{"compound": "BaMgRu2O8", "space_group": "I-4", "method": "LAK", "remark": "doubtful: it includes the strain energy of another functional's geometry", "energy of mixing from BaRuO4 and MgRuO4 in the I41/a structure [meV/atom]": 119.4}